First-principles data

Within r2SCAN, Sn2TiO4 (P42/mbc) is found to have an average electron effective mass of 1.36 m_0.

Within rVV10, C2Cl4N3P (Cmcm) (at a pressure of 2 GPa) (remark: doubtful) is found to have an average electron effective mass of 2.72 m_0.

Within r2SCAN, RbCl2 (I4/mmm) (-1.5% biaxial strain parallel to (110)) is found to have an average electron effective mass of 1.46 m_0.

AsOF (P2_1) was studied in rVV10, where its average electron effective mass equals 1.15 m_0.

Mg2NaAlTe4 (I-42m) was studied in PBEsol, where its average electron effective mass equals 0.18 m_0.

BaCa5O6 (C2/m) (-1.5% biaxial strain in the (001) plane) was studied in r2SCAN (remark: doubtful), where its average electron effective mass equals 0.55 m_0.

Within rev-vdW-DF2, YbOCl (R-3m) (under uniaxial strain of -2% in the [11-20] direction) is found to have an average electron effective mass of 1.25 m_0.

Within r2SCAN, BaSrFeSbO6 (F-43m) is found to have an average electron effective mass of 0.59 m_0.